Task: estimate the LAK on r2SCAN geometries result for an In atom (neighbours O at 2.06, 2.11, 2.27 and 2.46 Å; H at 1.70 Å; nearest metal Ga at 3.28 Å; 1.7 Å from the defect) at an O vacancy holding one H (charge -1; as H on metal; the missing O was bonded to 3 In and 1 Ga; nearest metals Ga at 1.6 Å, In at 2.2 Å, In at 2.4 Å, In at 2.5 Å and Ga at 3.4 Å) in amorphous phase of In-Ga-Zn-O with 2:1:2 cation stoichiometry (remark: such values missed their lab check, which had only other elements; a learned potential made the glass; it may ionize in a larger cell; metals trap two of the electrons, and in HSE06 such forms are almost never as stable as charge +1; includes a lasting rearrangement of the glass).
Answer: nuclear quadrupole interaction constant C_Q(¹¹⁵In) -495 MHz and ηQ 0.51

Task: estimate the r2SCAN result for an In atom (bonded to 5 O; 3.81 Å from the defect) at an O vacancy holding one H (charge +1; as H on metal; the missing O was bonded to 2 In, 1 Ga and 1 Zn; nearest metals Ga at 1.8 Å, In at 2.2 Å, In at 2.3 Å, Zn at 2.4 Å and In at 3.6 Å) in amorphous InGaZnO4 (cooled at 270 K/ps) (remark: such values missed their lab check, which had only other elements; a learned potential made the glass; the sign means little, as η is near 1).
Answer: nuclear quadrupole interaction constant C_Q(¹¹⁵In) 241 MHz and ηQ 0.90

Task: estimate the r2SCAN result for an In atom (bonded to 6 O; 3.82 Å from the defect) at interstitial H (charge +1; as a hydroxyl; nearest metals Ga at 2.4 Å, Zn at 2.7 Å, Zn at 2.8 Å, Zn at 2.9 Å and Ga at 3.0 Å) in amorphous In-Ga-Zn oxide (In:Ga:Zn = 3:1:1) (remark: such values missed their lab check, which had only other elements; a learned potential made the glass).
Answer: nuclear quadrupole interaction constant C_Q(¹¹⁵In) 199 MHz and ηQ 0.52

Q: What does r2SCAN give for an In atom (bonded to 5 O and 2 H; to 6 O without the defect; 2.17 Å from the defect) at an O vacancy holding two H (charge 0; as two H on metals; the missing O was bonded to 3 In and 1 Ga; nearest metals In at 2.2 Å, In at 2.2 Å, In at 2.2 Å, Ga at 2.3 Å and In at 3.1 Å) in amorphous phase of In-Ga-Zn-O with 4:1:1 cation stoichiometry (remark: such values missed their lab check, which had only other elements; a learned potential made the glass)?
A: The nuclear quadrupole interaction constant C_Q(¹¹⁵In) is 129 MHz and the ηQ is 0.57.

Task: estimate the LAK on r2SCAN geometries result for an In atom (bonded to 5 O and 1 H; to 6 O without the defect; 1.95 Å from the defect) at interstitial H (charge -1; as H on metal; nearest metals Zn at 1.9 Å, In at 1.9 Å, Ga at 2.6 Å, In at 2.8 Å and Zn at 2.8 Å) in amorphous phase of In-Ga-Zn-O with 1:3:2 cation stoichiometry (remark: such values missed their lab check, which had only other elements; a learned potential made the glass; usually not the lowest form at this charge; includes a lasting rearrangement of the glass).
Answer: nuclear quadrupole interaction constant C_Q(¹¹⁵In) 160 MHz

Task: estimate the HSE06 on r2SCAN geometries result for an In atom (bonded to 4 O; to 5 O without the defect; 3.34 Å from the defect) at an O vacancy (charge 0; the missing O was bonded to 3 In; nearest metals In at 1.3 Å, In at 2.2 Å, In at 3.0 Å, Zn at 3.3 Å and In at 3.3 Å) in amorphous phase of In-Ga-Zn-O with 5:1:6 cation stoichiometry (remark: such values missed their lab check, which had only other elements; a learned potential made the glass; includes a lasting rearrangement of the glass).
Answer: nuclear quadrupole interaction constant C_Q(¹¹⁵In) 236 MHz

Task: estimate the LAK on r2SCAN geometries result for an In atom (bonded to 6 O at 2.09 to 2.45 Å) in amorphous In-Ga-Zn oxide (In:Ga:Zn = 2:1:1) (defect-free, quenched sample 4) (remark: such values missed their lab check, which had only other elements; a learned potential made the glass).
Answer: nuclear quadrupole interaction constant C_Q(¹¹⁵In) -160 MHz

Q: What does HSE06 on r2SCAN geometries give for an In atom (bonded to 6 O at 2.10 to 2.44 Å) in amorphous In-Ga oxide (In:Ga = 3:1) (defect-free, quenched sample 4) (remark: such values missed their lab check, which had only other elements; a learned potential made the glass)?
A: The nuclear quadrupole interaction constant C_Q(¹¹⁵In) is -130 MHz.

Q: What does r2SCAN give for an In atom (bonded to 5 O; 3.92 Å from the defect) at an O vacancy holding one H (charge -1; as H on metal; the missing O was bonded to 1 In, 1 Ga and 1 Zn; nearest metals Ga at 1.4 Å, In at 1.8 Å, Zn at 2.2 Å, In at 3.2 Å and Zn at 3.3 Å) in amorphous In-Ga-Zn oxide (In:Ga:Zn = 4:2:3) (remark: such values missed their lab check, which had only other elements; a learned potential made the glass; it may ionize in a larger cell; metals trap two of the electrons, and in HSE06 such forms are almost never as stable as charge +1)?
A: The nuclear quadrupole interaction constant C_Q(¹¹⁵In) is -187 MHz and the ηQ is 0.69.

Q: What does LAK on r2SCAN geometries give for an In atom (bonded to 6 O; 3.40 Å from the defect) at interstitial H (charge -1; as a hydroxyl; nearest metals In at 2.2 Å, In at 2.4 Å, In at 2.5 Å, In at 3.0 Å and In at 3.4 Å) in a-In2O3 (remark: such values missed their lab check, which had only other elements; a learned potential made the glass; it may ionize in a larger cell; metals trap two of the electrons, and in HSE06 such forms are almost never as stable as charge +1)?
A: The nuclear quadrupole interaction constant C_Q(¹¹⁵In) is -190 MHz.

Task: estimate the HSE06 on r2SCAN geometries result for an In atom (bonded to 5 O; 3.02 Å from the defect) at an O vacancy holding one H (charge +1; as H on metal; the missing O was bonded to 1 In and 3 Zn; nearest metals Zn at 1.9 Å, Zn at 2.0 Å, Zn at 2.1 Å, Zn at 2.7 Å and In at 3.0 Å) in amorphous In-Zn-O with In:Zn = 1:1 (remark: such values missed their lab check, which had only other elements; a learned potential made the glass; includes a lasting rearrangement of the glass).
Answer: nuclear quadrupole interaction constant C_Q(¹¹⁵In) 164 MHz

Task: estimate the LAK on r2SCAN geometries result for an In atom (bonded to 6 O; to 5 O without the defect; 3.90 Å from the defect) at an O vacancy (charge 0; the missing O was bonded to 1 In and 3 Zn; nearest metals Zn at 1.8 Å, Zn at 1.8 Å, Zn at 1.8 Å, In at 2.2 Å and Zn at 3.1 Å) in amorphous In-Zn-O with In:Zn = 1:3 (remark: such values missed their lab check, which had only other elements; a learned potential made the glass; includes a lasting rearrangement of the glass).
Answer: nuclear quadrupole interaction constant C_Q(¹¹⁵In) -224 MHz

Task: estimate the HSE06 on r2SCAN geometries result for an In atom (bonded to 6 O; 3.83 Å from the defect) at an O vacancy holding one H (charge -1; as H on metal; the missing O was bonded to 1 Ga and 2 Zn; nearest metals Zn at 2.0 Å, Zn at 2.0 Å, Ga at 2.1 Å, In at 2.6 Å and Ga at 3.3 Å) in amorphous In-Ga-Zn oxide (In:Ga:Zn = 5:1:3) (remark: such values missed their lab check, which had only other elements; a learned potential made the glass; metals trap two of the electrons, and in HSE06 such forms are almost never as stable as charge +1).
Answer: nuclear quadrupole interaction constant C_Q(¹¹⁵In) 133 MHz